1. SiH2I2 adsorbed on the Si-terminated TiSi(210) surface (b < c < a): detailed balance with unit sticking on RPBE//rev-vdW-DF2 (remark: the same calculation in rev-vdW-DF2 missed its lab check on binding energies; some starts fell apart, so it may be short-lived) log10(k_des/s⁻¹) at 200 °C 9.4, log10(k_des/s⁻¹) at 300 °C 10.7, log10(k_des/s⁻¹) at 400 °C 11.6